Relaxed structures from a DFT study of a free-standing (011) film of 3 cation layers cut from polar orthorhombic (Pca21) Hf0.5Zr0.5O2; polar axis c, Hf and Zr in alternate planes, bare, faces named by its polarization as cut

They can include metastable forms, forms that only their symmetry keeps from distorting, and reference structures, such as a clean host or a free molecule. Many lattices were held, and may come from another functional. Learned potentials proposed many of the starting structures, and made any amorphous part.

A film (3 Hf, 12 O and 3 Zr atoms), relaxed in r2SCAN+rVV10:
18
Lattice="5.2481 0 0 0.0182 7.1418 0 0 0 19.2" pbc="T T F"
O 0.156 1.243 6.998
O 4.599 4.934 7.081
Zr 4.635 2.996 7.601
O 2.825 2.369 7.846
Hf 0.133 6.594 7.889
O 1.6 5.414 8.511
O 3.974 7.041 9.263
O 1.142 0.491 9.712
O 4.63 2.869 9.67
Hf 2.686 1.842 9.767
Zr 2.484 5.799 10.254
O 2.003 3.573 10.49
Zr 5.062 0.19 11.319
Hf 0.203 3.733 11.328
O 4.058 5.192 11.342
O 3.118 0.659 11.408
O 1.113 5.72 11.746
O 0.197 1.972 12.202
